First-principles data

Task: estimate the DFT (PBEsol) result for H_O in the TiN(111)/m-HfO₂(001)/TiN(111) stack (site coordinated to 2 Hf and 1 Ti, 2.0 Å from the electrode's surface plane at interface 1, 6.3×10¹³ cm⁻²) (remark: one site in one model; not checked against measurements).
Answer: formation energy with E_F at the electrode Fermi level, relative to H₂ and O₂ molecules 4.78 eV